DFT results

Q: What does r²SCAN+rVV10 give for the band of the O-C stretch of CH3 bonded to O (one mode per cell) at the reacting site before the step OMe* → H2C=O* + H* (earlier: OMe is adsorbed alone) on clean Ru(0001) surface (1.0 nm² supercell) (remark: such values missed their lab check in r2SCAN+rVV10)?
A: The band position (harmonic approximation) is 1006 1/cm and the harmonic frequency with H replaced by D is 990 1/cm.

Task: estimate the rev-vdW-DF2 result for a supported Nb5 cluster on low-cristobalite SiO2(101) covered with OSiMe3 at 2.4 groups/nm² and OH at 2.4 groups/nm² (lowest-energy isomer identified, without surface reaction) (remark: the same calculation in r2SCAN+rVV10 missed its lab check; an atom lies within the surface; may include a change of the surface itself; rests on an intact structure that is metastable against reacting with the surface).
Answer: average adatom–adatom binding energy per atom of the cluster, isolated-adatom reference (positive = attractive) 3.51 eV

Task: estimate the DFT (r2SCAN) result for a Ga atom (bonded to 4 O; 3.75 Å from the defect) at an O vacancy with one H 2.9 Å away (charge -1; as H on metal; the missing O was bonded to 4 Ga; the metals nearest to the vacant site are Ga at 1.4 Å, Ga at 1.5 Å, Ga at 2.4 Å, Ga at 3.5 Å and Ga at 3.8 Å) in amorphous indium-gallium oxide (1:5 In:Ga) (remark: not checked against measurements; a learned potential made the glass; metals trap two of the electrons, and in HSE06 such forms are almost never as stable as charge +1; without the cell's charged background, about 0.2 eV higher per unit of positive charge; with the core hole its sign may differ).
Answer: Ga 1s binding energy shift without final-state effects, relative to the Ga average in the defect-free film 0.02 eV and ΔEB(Ga 1s, initial state) with respect to the same site in the defect-free cell -0.11 eV

Task: estimate the hybrid DFT (HSE06) result for the Cl_O defect in a-In-Ga-Zn-O with a cation ratio of In:Ga:Zn = 2:1:1 (at the position of a host O atom formerly bound to In (2.02 Å), In (2.06 Å) and In (2.12 Å)) (remark: a learned potential made the glass; not checked against measurements; one site in one model).
Answer: Fermi level, counted upwards from the conduction band minimum, at which the ion takes two electrons and parts into a neutral O vacancy and a distant ion (charge +1) 0.33 eV

Task: estimate the DFT (PBEsol) result for a single Co adatom at a close-packed step of Ir(100).
Answer: relative energy of the lower-edge step site (terrace = 0) -0.306 eV

Q: What does rev-vdW-DF2 give for the band of the antisymmetric Al-O stretch of O bonded to three Al (one mode per cell) at the reacting site after the step O-SiMe3* + AlMe3 → O-AlMe2* + SiMe4 (earlier: SiMe3(NMe2) binds at O-H and loses NMe2 as HNMe2) on surface-hydroxylated α-Al2O3(0001) with bridge-bonded OH at an areal density of 15.3 nm⁻² (1.4 nm² supercell) (remark: the product may have lower forms)?
A: The bond length averaged over the stretching bonds is 1.802 Å.

Q: What does DFT (r2SCAN) give for the point defect Sb_{i} in IrO2 in P4_2/mnm, tetragonal (remark: not checked against measurements; it pushes an atom of Ir off its site)?
A: The dissolution energy of Sb, referenced to bulk Sb is 4.93 eV.

Q: What does harmonic transition-state theory on r²SCAN+rVV10//rev-vdW-DF2 give for the reaction Cu(CF3C(O)CC(CF3)O)(cod)* → Cu(cod)* + CF3C(O)CC(CF3)O* on Al-terminated θ-CuAl2(001) (cod: 1,5-cyclooctadiene) (remark: the same calculation in rev-vdW-DF2 missed its lab check on barriers)?
A: The log10 kf(200 °C) in s⁻¹ is 10.2, the log10 kf(300 °C) in s⁻¹ is 10.6, the log10 kf(400 °C) in s⁻¹ is 10.9 and the base-10 logarithm of the per-site reverse rate constant in s⁻¹ at 300 °C and unit coverages is 5.0.

Q: What does r²SCAN ΔSCF on r²SCAN+rVV10 geometries give for a C atom (bonded to 3 H and C; one of 2 alike) of intact adsorbed acetylacetone (enol) on clean (100) facet of the cubic polymorph of TaN (distorted structure) (0.65 nm⁻² coverage) (remark: not checked against measurements; the thin slab distorts; the surface is metastable, as it has a lower form; the slab is probably too thin, so it may be 0.4 eV off; at best metastable, as a reacted form is lower)?
A: The core-level C 1s binding-energy shift (relative to C bonded to 3 H and C in gaseous Hacac, a mean over 2 such atoms, after adding the adsorbate-free surface's work function) is -2.42 eV, the initial-state part of the C 1s shift (relative to C bonded to 3 H and C in gaseous Hacac, a mean over 2 such atoms, after adding the adsorbate-free surface's work function) is -0.37 eV and the final-state (screening) part of the C 1s shift (relative to C bonded to 3 H and C in gaseous Hacac, a mean over 2 such atoms, after adding the adsorbate-free surface's work function) is -2.05 eV.

Task: estimate the HSE06 (relaxed in HSE06) result for single hydrogen atom at an oxygen vacancy site in amorphous In-W-Zn oxide, cation ratio In:W:Zn = 3:1:2 (site-averaged, Fermi level at the conduction band minimum (n-type limit), ½O2 and ½H2 references) (remark: a learned potential made the glass; not checked against measurements; single trapped electrons weren't searched, and may be lower in hybrids).
Answer: formation energy in charge state +1 3.39 eV

Q: What does hybrid DFT (HSE06) give for an O vacancy with 2 N in place of 2 O beside it near the interface of amorphous HfO2 on amorphous In2O3 (0.0 Å into the amorphous HfO2 from interface 1) (remark: one site in one model; involves a charge at which two N have bonded as N2 or its anion; its depth differs with its charge; this method missed its lab check)?
A: The isotropic part of the 14N hyperfine tensor at the atom with the largest spin, charge state +5 is 8.1 MHz.

Task: estimate the optB86b-vdW on r²SCAN geometries result for vacancy-assisted Si migration in RuTi in Pm-3m, cubic (Ti-site substitutional–vacancy pair, vacancy also on the Ti site) (remark: the same calculation in r2SCAN missed its lab check; an upper bound).
Answer: Ea for diffusion at constant cv 2.69 eV